DFT results

r²SCAN+rVV10 gives a neutral Hg vacancy (V_Hg) in NiHgF6 (R-3) (cell size N_atoms = 32) a net spin magnetic moment per cell of 2 μB and a maximum local spin moment of 0.204 μB. PBEsol predicts that Nb2VMo (F-43m) has a lowest optical-branch frequency at the BZ center (negative for an imaginary mode) of 198.9 cm-1. TM predicts that a substitutional Au impurity at the Ga site (Au_Ga) in rock salt gallium telluride (Fm-3m) (substituted fraction x = 1/16) (remark: doubtful: it includes the strain energy of another functional's geometry) has a substitutional energy of 0.25 eV. PBEsol gives a substitutional Zn impurity at the Ag site (Zn_Ag) in Ag2V3S6Te (P-62m) (substituted fraction x = 1/6) a N(E) within ~0.4 eV of E_F of 0.335 states/eV per atom. r2SCAN predicts that Mg4As3 (I-43d) has a N(E) within ~0.4 eV of E_F of 0.490 states/eV per atom. LDA predicts that the CoAu2Zn5(100) surface (I4/mmm) (thickness t = 9.8 Å) (remark: doubtful: it includes the strain energy of another functional's geometry) has a surface energy σ of 1.93 J/m^2. r2SCAN predicts that neutral antisite Ta on the Bi sublattice (Ta_Bi) in rhombohedral Ba2BiTaO6 (cell size N_atoms = 40) has a net spin magnetic moment per cell of 2 μB. PBEsol predicts that a neutral As vacancy (V_As) (site 1 of 3) in Ba2Ag6As5 (I4/mmm) (26-atom cell, chemical potentials of the pure elements) has a formation enthalpy of 1.17 eV. HSE03 gives the Ba2Sr6Au(111) surface (Fm-3m) (thickness t = 14.1 Å) (remark: doubtful) a N(E) within ~0.2 eV of E_F of 1.144 states/eV per atom. rev-vdW-DF2 predicts that the (101) surface of CaRhBi2 (P4/nmm) (8.2 Å film) has a N(E) within ~0.2 eV of E_F of 0.349 states/eV per atom. DD-RSH-CAM+SOC gives a neutral O vacancy (V_O) (next to 3 Mg and 1 Si) in Mg4SnSiO8 (C2/m) (cell size N_atoms = 28) a calculated width of the largest electronic gap close to E_F of 3.133 eV and a calculated energy gap between occupied and unoccupied states of 2.962 eV. HSE06 gives Rb2SbSnH (P21/m) a calculated energy gap of 0.93 eV.